{"formula": "InGaZnO4", "sg": "P2/m", "case": "N on O's site next to a vacancy of In, Ga and Zn ordered in rows, charge +1, C1 symmetry, local vibrational mode: the highest of 3 found about its light atoms", "xc": "r2SCAN meta-GGA", "remark": "its lab check passed, but had no case like this; the defect has a further local mode, which wasn't calculated", "change in harmonic vibrational frequency on ¹⁵N labelling of the ¹⁴N atom of the defect [cm⁻¹]": -20.8}
{"formula": "zinc-blende InP", "case": "Si–H complex (Si_In–H_i), charge 0, C3v symmetry, local vibrational mode: the 3rd highest of 7, 2-fold degenerate", "xc": "r2SCAN meta-GGA", "isotopic shift Δν in the harmonic approximation (³⁰Si relative to ²⁸Si at the Si atom of the defect) [cm⁻¹]": -8.6}